First-principles data

| compound | space group | system | theory | result |
|---|---|---|---|---|
| Rb₂NaHgF₆(100) | I4/m, No. 87 | 12.3 Å thick | r²SCAN+SOC | electronic density of states near the Fermi level (within about 0.2 eV) 0.798 states/eV per atom |
| InAl₂NAs₂ | Cm, No. 8 | S at the N position, on 1 of 6 sublattice sites | PBEsol | substitutional energy -0.6 eV |